First-principles data

Q: What does r2SCAN+SOC give for TiNb2 (Cmcm) (+1% biaxial strain in the (100) plane)?
A: The density of electronic states g(E) within roughly 0.2 eV on either side of the Fermi level is 1.433 states/eV per atom.